{"formula": "CuZn", "sg": "#166", "xc": "LDA", "mean density of states in a window of roughly ±0.2 eV centred on E_F [states/eV per atom]": 0.272, "average Fermi velocity [10⁵ m/s]": 11.57}